Simulation summary

MgCd2As2 [P-3m1] by r2SCAN shifted to the HSE06 gap -> computed onset above band gap 0.21 eV, onset of direct absorption at 10 per μm 1.68 eV, direct absorption at 589 nm 23 per μm, efficiency of an ideal solar cell 0.5 μm thick by direct absorption 11.8 %
CaLa2Ta2N6 [I4/mmm] by r2SCAN with spin–orbit coupling -> valence spin splitting 0.00 meV, valence spin splitting coefficient α 0.00 eV Å, conduction spin splitting 0.00 meV, conduction spin splitting coefficient α 0.00 eV Å
SrPdAl4 [Cmcm] by r2SCAN -> volume 19.8 Å³ per atom
ScInTeSe [R3m] by r2SCAN+rVV10 -> volume 27.8 Å³ per atom
Ca2Pd5Zn5 [Pmmm] by r2SCAN -> elastic constant (C44) 36.2 GPa, elastic constant (C55) 43.4 GPa, elastic constant (C66) 42.9 GPa
Pd7Pt [Fm-3m] by r2SCAN -> mean Bader basin volume (Pd) 14.7 Å³, mean Bader basin volume (Pt) 17.0 Å³
HfZr2NiCu2Al3 [Amm2] by r2SCAN (remark: metallic, and in good metals electrons carry most of the heat) -> bulk over shear modulus 1.76, longitudinal sound speed 5.86 km/s, transverse sound speed 3.33 km/s, mean sound speed 3.70 km/s, Debye temperature 436 K, minimum lattice thermal conductivity 1.1 W/(m K)
KTlCo2Cl6 [C2/c] by r2SCAN+U+rVV10 -> field gradient Vzz (K) -0.69 ×10²¹ V/m², field gradient's asymmetry (K) 0.25, quadrupole coupling size (K) 1.00 MHz, highest NQR line (K) 0.505 MHz, field gradient Vzz (Tl) -7.16 ×10²¹ V/m², field gradient's asymmetry (Tl) 0.98